Calculated properties

Crystal & Space group & Functional & Remark & Formation energy per atom [eV/atom] \\
\hline
SrCo2Al3 & P6/mmm & MS-B86bl & - & -0.18 \\
CaLaAu2 & Fm-3m & DFT (PBEsol) & - & -0.78 \\
Au4Ba2Cd2LiZn & C222, No. 21 & DFT (PBEsol) & - & -0.50 \\
Ba4GeS7SeSn & P1, No. 1 & MACE-MPA-0+D3(BJ) (machine-learned potential) & - & -1.55 \\
Li2ZnSiSe4 & I-4 & OFR2 & - & -0.89 \\
Al4SiO8 & C2/m & DFT-LDA & doubtful: it includes the strain energy of another functional's geometry & -3.36 \\
CMo2N3Ti2 & Imm2, No. 44 & r2SCAN meta-GGA & - & -0.96 \\
IrNiSi2 & Pmm2, No. 25 & BLYP & - & -0.31 \\
PbSe2Te2Zn3 & Cmm2, No. 35 & PBEsol+D3 & - & -0.37 \\
K2PbSb2 & Ibam, No. 72 & HSE06 hybrid DFT & - & -0.30 \\
FeGe3Rh4 & P4/mmm, No. 123 & r2SCAN meta-GGA & - & -0.27 \\
Al2MoNi3 & P4/mmm, No. 123 & DFT (PBEsol) & - & -0.43 \\